First-principles data

We ran DFT-HSE06 on CsPbO6I [P312, No. 149] (at 10 GPa) and found that its theoretical smallest direct gap is 3.461 eV. We ran r2SCAN+SOC on MgLi2SiTe4 [I-42m, No. 121] (+2% uniaxial strain along [100], other dimensions held) and found that its theoretical smallest direct gap is 1.731 eV. When the beryllium copper chloride BeCu2Cl4 [I-42m, No. 121] is calculated with HSE03, the theoretical smallest direct gap is 3.697 eV. We ran DFT-HSE06 on Cd7ZnSe8 [P3m1] and found that its theoretical smallest direct gap is 1.573 eV. When LiTiRhPb [F-43m] is calculated with DFT-HSE06, the theoretical smallest direct gap is 1.979 eV. We ran DFT-HSE06 on the yttrium copper selenide YCuSe2 [C2/m, No. 12] (on the lattice of ScCuSe2) and found that its theoretical smallest direct gap is 1.679 eV. We ran DFT-HSE06 on BeHg2Zn2Se5 [I-4m2] and found that its theoretical smallest direct gap is 1.397 eV. We ran PBE0 on NaTlFe2S4 [C2] and found that its theoretical smallest direct gap is 2.916 eV and its largest spin moment on one atom is 3.391 μB.